First-principles data

1. Al(CH<sub>3</sub>)I<sub>2</sub>* dissociation into AlI<sub>2</sub>* and CH<sub>3</sub>* on the Al-terminated θ-CuAl<sub>2</sub>(001) surface: rev-vdW-DF2 Al-C distance in the transition state (breaking bond) 2.59 Å, magnitude of the transition state's imaginary frequency (rigid slab) 106 cm-1, net Bader charge on the adsorbate in the transition state -0.73 e, zero-point correction to the forward barrier -0.02 eV
2. the reaction Al(CH3)3Cl* + Ti(CH3)Cl2* → Ti(CH3)2Cl2* + Al(CH3)2Cl* on Al-terminated γ-TiAl(110): rev-vdW-DF2 (remark: the saddle is only one stage's, and another may be higher; DFT didn't follow the whole path) Al-C distance in the transition state (breaking bond) 2.49 Å, C-Ti distance in the transition state (forming bond) 3.18 Å, magnitude of the transition state's imaginary frequency (rigid slab) 42 cm-1, net Bader charge on the adsorbate in the transition state -1.93 e, zero-point correction to the forward barrier -0.02 eV
3. reaction Al(C2H5)2(Cp)* → Al(C2H5)2* + (Cp)* on Al-terminated RuAl(100): rev-vdW-DF2 Al-C distance in the transition state (breaking bond) 2.57 Å, magnitude of the transition state's imaginary frequency (rigid slab) 20 cm-1, net Bader charge on the adsorbate in the transition state -0.44 e, zero-point correction to the forward barrier 0.02 eV
4. elementary step *Al(N(CH<sub>3</sub>)<sub>2</sub>)(C<sub>2</sub>H<sub>5</sub>) → *Al(N(CH<sub>3</sub>)<sub>2</sub>) + *C<sub>2</sub>H<sub>5</sub> on Al<sub>3</sub>Ta(110) (Al termination): rev-vdW-DF2 (remark: the saddle has no imaginary mode on a rigid slab) Al-C distance in the transition state (breaking bond) 2.72 Å, net Bader charge on the adsorbate in the transition state -0.48 e, zero-point correction to the forward barrier -0.05 eV
5. breakdown of Al(CH<sub>3</sub>)ClF already adsorbed on Al/Ir-terminated IrAl(110) into AlClF* and CH<sub>3</sub>*: rev-vdW-DF2 (remark: an earlier saddle may be higher) Al-C distance in the transition state (breaking bond) 2.89 Å, magnitude of the transition state's imaginary frequency (rigid slab) 23 cm-1, net Bader charge on the adsorbate in the transition state 0.33 e, zero-point correction to the forward barrier 0.01 eV
6. ligand dissociation Al(CH<sub>3</sub>CH(CH<sub>2</sub>)CH<sub>3</sub>)2Cl(ad) → Al(CH<sub>3</sub>CH(CH<sub>2</sub>)CH<sub>3</sub>)Cl(ad) + CH<sub>3</sub>CH(CH<sub>2</sub>)CH<sub>3</sub>(ad) on Al<sub>3</sub>Ti(110) (Al-terminated): rev-vdW-DF2 (remark: the saddle has no imaginary mode on a rigid slab) Al-C distance in the transition state (breaking bond) 2.33 Å, net Bader charge on the adsorbate in the transition state -1.00 e, zero-point correction to the forward barrier 0.01 eV
7. reaction Al(EtCp)(CH3)* → Al(EtCp)* + CH3* on Al/Ni-terminated NiAl(110): rev-vdW-DF2 Al-C distance in the transition state (breaking bond) 2.59 Å, magnitude of the transition state's imaginary frequency (rigid slab) 108 cm-1, net Bader charge on the adsorbate in the transition state 0.08 e, zero-point correction to the forward barrier 0.02 eV
8. reaction AlH(Cp)* → AlH* + (Cp)* on Al/Co-terminated CoAl(110): rev-vdW-DF2 Al-C distance in the transition state (breaking bond) 2.93 Å, magnitude of the transition state's imaginary frequency (rigid slab) 106 cm-1, net Bader charge on the adsorbate in the transition state -0.26 e, zero-point correction to the forward barrier -0.02 eV
9. breakdown of Al(C<sub>2</sub>H<sub>5</sub>)Br already adsorbed on Al/Sc-terminated Al<sub>3</sub>Sc(111) into AlBr* and C<sub>2</sub>H<sub>5</sub>*: rev-vdW-DF2 Al-C distance in the transition state (breaking bond) 2.58 Å, magnitude of the transition state's imaginary frequency (rigid slab) 131 cm-1, net Bader charge on the adsorbate in the transition state -1.05 e, zero-point correction to the forward barrier -0.04 eV
10. elementary step Al(CH<sub>3</sub>)<sub>2</sub>I* + * → Al(CH<sub>3</sub>)I* + CH<sub>3</sub>* on Mo(321): rev-vdW-DF2 (remark: the saddle is mainly another motion than the bond's breaking; a reactant or product has no intact minimum; further bonds break past the saddle) Al-C distance in the transition state (breaking bond) 2.00 Å, magnitude of the transition state's imaginary frequency (rigid slab) 42 cm-1, net Bader charge on the adsorbate in the transition state -0.25 e, zero-point correction to the forward barrier -0.01 eV
11. reaction Al(CH2CHCH2)(N(CH3)2)* → Al(N(CH3)2)* + CH2CHCH2* on Al/Rh-terminated RhAl(110): rev-vdW-DF2 Al-C distance in the transition state (breaking bond) 3.37 Å, magnitude of the transition state's imaginary frequency (rigid slab) 93 cm-1, net Bader charge on the adsorbate in the transition state 0.80 e, zero-point correction to the forward barrier -0.03 eV
12. elementary step Al(CH<sub>3</sub>)Cl* + * → AlCl* + CH<sub>3</sub>* on W(110): rev-vdW-DF2 (remark: the barrier may be far too high, as the path may not begin at the reactant's lowest pose) Al-C distance in the transition state (breaking bond) 2.43 Å, magnitude of the transition state's imaginary frequency (rigid slab) 85 cm-1, net Bader charge on the adsorbate in the transition state 0.22 e, zero-point correction to the forward barrier -0.02 eV